Simulation summary

compound, space group, method, result
Ta3AsS3, P63/m, DFT (r2SCAN), Ta-site Vzz 3.68 ×10²¹ V/m²; EFG asymmetry parameter η at the Ta site 0.44; absolute value of the nuclear quadrupole coupling constant of tantalum 282 MHz; highest nuclear quadrupole resonance frequency of tantalum 59.2 MHz; As-site Vzz -0.12 ×10²¹ V/m²; EFG asymmetry parameter η at the As site 0.00
Sr3ScIn12, P4/mmm, DFT (r2SCAN), Sc-site Vzz -1.69 ×10²¹ V/m²; EFG asymmetry parameter η at the Sc site 0.00; absolute value of the nuclear quadrupole coupling constant of scandium 8.98 MHz; highest nuclear quadrupole resonance frequency of scandium 1.92 MHz
Cd3PCl3, Pnma, r2SCAN+rVV10, P-site Vzz 1.42 ×10²¹ V/m²; EFG asymmetry parameter η at the P site 0.05
Cs2YCd3F12, R-3m, DFT (r2SCAN), Cs-site Vzz 0.54 ×10²¹ V/m²; EFG asymmetry parameter η at the Cs site 0.00; absolute value of the nuclear quadrupole coupling constant of cesium 0.045 MHz; highest nuclear quadrupole resonance frequency of cesium 0.010 MHz; Y-site Vzz 4.42 ×10²¹ V/m²; EFG asymmetry parameter η at the Y site 0.00
YScZn2, P4/mmm, DFT (r2SCAN), Y-site Vzz -3.20 ×10²¹ V/m²; EFG asymmetry parameter η at the Y site 0.00; Sc-site Vzz 1.36 ×10²¹ V/m²; EFG asymmetry parameter η at the Sc site 0.00; absolute value of the nuclear quadrupole coupling constant of scandium 7.24 MHz; highest nuclear quadrupole resonance frequency of scandium 1.55 MHz
ScMgZr2C, P4/mmm, DFT (r2SCAN), C-site Vzz 0.61 ×10²¹ V/m²; EFG asymmetry parameter η at the C site 0.00
MgCoO3, Pnma, r2SCAN+U, Mg-site Vzz -1.52 ×10²¹ V/m²; EFG asymmetry parameter η at the Mg site 0.59; absolute value of the nuclear quadrupole coupling constant of magnesium 7.33 MHz; highest nuclear quadrupole resonance frequency of magnesium 2.07 MHz; Co-site Vzz -13.7 ×10²¹ V/m²; EFG asymmetry parameter η at the Co site 0.33
PS2F, Pnna, r2SCAN+rVV10, P-site Vzz -4.59 ×10²¹ V/m²; EFG asymmetry parameter η at the P site 0.83; S-site Vzz 17.4 ×10²¹ V/m²; EFG asymmetry parameter η at the S site 0.91; absolute value of the nuclear quadrupole coupling constant of sulfur 29.3 MHz; highest nuclear quadrupole resonance frequency of sulfur 16.5 MHz
C12H16N3O2, C2/c, r2SCAN+rVV10, O-site Vzz 22.5 ×10²¹ V/m²; EFG asymmetry parameter η at the O site 0.78; absolute value of the nuclear quadrupole coupling constant of oxygen 13.9 MHz; highest nuclear quadrupole resonance frequency of oxygen 3.82 MHz
Sr2PdO4, I4/mmm, DFT (r2SCAN), Sr-site Vzz -3.22 ×10²¹ V/m²; EFG asymmetry parameter η at the Sr site 0.00; absolute value of the nuclear quadrupole coupling constant of strontium 23.8 MHz; highest nuclear quadrupole resonance frequency of strontium 3.96 MHz
Cs2CuFe3F12, P-1, r2SCAN+U, Cs-site Vzz -3.62 ×10²¹ V/m²; EFG asymmetry parameter η at the Cs site 0.46; absolute value of the nuclear quadrupole coupling constant of cesium 0.300 MHz; highest nuclear quadrupole resonance frequency of cesium 0.063 MHz; Cu-site Vzz -21.8 ×10²¹ V/m²; EFG asymmetry parameter η at the Cu site 0.72
La3FeSi3, C2/m, DFT (r2SCAN), Fe-site Vzz -0.75 ×10²¹ V/m²; EFG asymmetry parameter η at the Fe site 0.41
ordered Cs2.5Rb0.5Bi, P-6m2, r2SCAN+rVV10, Rb-site Vzz 7.62 ×10²¹ V/m²; EFG asymmetry parameter η at the Rb site 0.00; absolute value of the nuclear quadrupole coupling constant of rubidium 24.6 MHz; highest nuclear quadrupole resonance frequency of rubidium 12.3 MHz
SrTiO3, P4mm, DFT (r2SCAN), Sr-site Vzz -0.006 ×10²¹ V/m²; EFG asymmetry parameter η at the Sr site 0.00; absolute value of the nuclear quadrupole coupling constant of strontium 0.046 MHz; highest nuclear quadrupole resonance frequency of strontium 0.008 MHz; Ti-site Vzz 0.28 ×10²¹ V/m²; EFG asymmetry parameter η at the Ti site 0.00
MgNiGa2, Cmcm, DFT (r2SCAN), Mg-site Vzz -1.77 ×10²¹ V/m²; EFG asymmetry parameter η at the Mg site 0.98; absolute value of the nuclear quadrupole coupling constant of magnesium 8.52 MHz; highest nuclear quadrupole resonance frequency of magnesium 2.26 MHz; Ni-site Vzz 1.13 ×10²¹ V/m²; EFG asymmetry parameter η at the Ni site 0.23
Sr5Al2Bi6, Pbam, r2SCAN+rVV10, Al-site Vzz 1.39 ×10²¹ V/m²; EFG asymmetry parameter η at the Al site 0.10; absolute value of the nuclear quadrupole coupling constant of aluminum 4.94 MHz; highest nuclear quadrupole resonance frequency of aluminum 1.48 MHz